formula & case & functional & remark & d(Mo_ads–W_surf), shortest [Å] & d(O_ads–W_surf), shortest [Å] & d(Cl_ads–W_surf), shortest [Å] & largest Mo-O bond stretch on adsorption [%] & Bader charge of the adsorbate [e] \\
\hline
W(110), with half a layer of O in threefold hollows (2×1) & MoOCl4 adsorbed, 1.13 nm² cell & r2SCAN+rVV10 & a structure isn't fully relaxed; includes a rearrangement of the surface & 2.78 & 2.04 & 2.46 & 18 & -1.55 \\